Simulation summary

DFT (r2SCAN) predicts that a neutral Sn vacancy (next to 1 Co and 8 Sn) in CoSn8 (space group P31m) (27-atom cell, Co-rich) has a formation energy of 0.17 eV.

DFT (r2SCAN) gives a neutral Ge-on-Si antisite (next to 2 Si and 2 Sn) in Sn4GeSi3 (space group Amm2) (32-atom cell, from the pure elements) a formation energy of -0.11 eV.

DFT-PBEsol predicts that the neutral point defect V_Nb (3-fold site) in Nb6CP2 (space group #12) (vs. pure elements, 27 atoms/cell) has a formation energy of 3.18 eV.

DFT (r2SCAN) gives a neutral O vacancy (site 2 of 3) in Mg4Zn3O7 (space group R3) (28-atom cell, from the pure elements) a formation energy of 5.71 eV.